Calculated properties

We ran WC on V3WO8 (Immm) (remark: doubtful: it includes the strain energy of another functional's geometry) and found that its mixing energy relative to VO2 and WO2 in the P42/mnm structure is -33.28 meV atom⁻¹.